{"formula": "GeSSe", "case": "neutral Se-on-Ge antisite in a sheet, under -1% of biaxial strain in its plane, 36-atom cell, from the pure elements", "xc": "DFT-PBEsol", "E_f [eV]": 1.02}